First-principles data

formula & space group & case & method & result \\
\hline
Cu1 Ni3 Y2 & P63/mmc, no. 194 & neutral nickel vacancy defect, 36-atom host supercell & r²SCAN & density of states within about 0.4 eV of the Fermi energy 0.599 states/eV per atom \\
N2 P1 Sb1 Ti4 & P-6m2, no. 187 & oxygen-on-phosphorus substitution, sublattice concentration 1/4 & LDA & density of states within about 0.4 eV of the Fermi energy 0.573 states/eV per atom \\
ZrTaV2Ge2 & P4mm & neutral Zr interstitial, 24-atom cell & r2SCAN+SOC & density of states within about 0.4 eV of the Fermi energy 0.544 states/eV per atom \\
RuO2 & Pa-3 & Hf substituting for Ru, 1 in 8 & r2SCAN+SOC & density of states within about 0.4 eV of the Fermi energy 0.556 states/eV per atom \\
CuAu-type NbIr & - & lutetium-on-niobium substitution, x_Lu = 25% & AM05 & density of states within about 0.4 eV of the Fermi energy 0.869 states/eV per atom \\
Au4 Ba3 & R-3, no. 148 & copper-on-gold substitution (site 1 of 3), sublattice concentration 1/16 & vdW-DF3-opt1 & density of states within about 0.4 eV of the Fermi energy 0.569 states/eV per atom \\
CuTeSe & P213 & - & rSCAN & density of states within about 0.4 eV of the Fermi energy 0.615 states/eV per atom \\
Cr1 Ni1 Pt2 & I-4m2, no. 119 & - & r²SCAN & density of states within about 0.4 eV of the Fermi energy 1.017 states/eV per atom; spin polarisation of the electronic states near the Fermi level -14.73 %; maximum atom-resolved spin moment 3.010 Bohr magnetons \\